## B7CCrFe (Pm, No. 6)
MACE-MPA-0 (machine-learned potential) results
remark: without LO-TO splitting
highest Γ-point phonon frequency: 779 cm⁻¹

## TbNi4Si (Cmmm), +1% biaxial strain in the (001) plane
GGA-PBE results
density of states within about 0.2 eV of the Fermi energy: 1.412 states/eV per atom
spin polarisation near the Fermi level: -57.04 %
highest spin magnetic moment among all atomic sites: 5.787 Bohr magnetons
strain energy E_s: 2.104 meV atom⁻¹
mean in-plane stress σ_∥ (positive = tensile): 2.352 GPa